Simulation summary

DFT-HSE06 run on α-Al2O3 in R-3c, interstitial P, charge -1 finished: d(P–Al) for the 3rd nearest Al atom = 2.21 Å, P–Al bond-stretching force constant k (3rd closest Al atom) = 10.0 eV/Å², d(P–Al) for the 4th nearest Al atom = 2.21 Å, spring constant along the line from phosphorus to the 4th closest aluminum atom = 12.4 eV/Å²